DFT results

## thermal ALD of Rh on Rh(211) from Rh(CH2CHCH2)3, then HCOOH, doses: 10 Pa for 2 s then 100 Pa for 10 s, with 5 s purges
a mean-field microkinetic model on rev-vdW-DF2 (worse than guessing on published processes) results
remark: this model missed its lab check; every site acts as a step edge in the model; the precursor already loosens a ligand as it lands; the model has no sink for the precursor's carbon, so any that stays limits growth; self-limited growth
net Rh atom uptake per ALD cycle at 400 °C: 1.6 atoms/nm²